Task: estimate the r2SCAN meta-GGA result for the (110) surface of Hf3Mn2Pd (space group P4/mmm) (9.0-Å-thick slab).
Answer: nearest-neighbor distance averaged over all atoms 2.711 Å, extent of the slab's atomic coordinates along the surface normal 7.680 Å and shortest interatomic distance d_min 2.670 Å

Task: estimate the DFT-LDA result for the (110) surface of InNiBi (space group F-43m) (11.2-Å-thick slab).
Answer: electronic density of states near the Fermi level (within about 0.2 eV) 0.472 states/eV per atom